Crystal; System; Functional; Remark; Initial-state energy relative to the isolated neutral passivated site and gas-phase H2 [eV]; Energy at the top of the reaction barrier, taking the isolated uncharged passivated site plus H2 in vacuum as zero [eV]; Product-state energy referenced to the isolated neutral passivated defect and gaseous H2 [eV]
an N dangling bond (backed by two Si) near the interface of nitrided SiO2 on Si(110); 0.3 Å into the amorphous SiO2 from interface 2, total charge 0, reaction: N-H + H′2 → N-H′ + HH′; HISS; "one path at one site in one model; the same calculation in HSE06 missed its lab check"; 0.31; 3.69; 0.30
an O dangling bond (backed by two Al) near the interface of amorphous Al2O3 on monolayer WSe2; 1.3 Å into the amorphous Al2O3 from interface 1, total charge 0, reaction: O-H + H′2 → O-H′ + HH′; HISS; "one path at one site in one model; not checked against measurements"; 0.48; 1.45; 0.49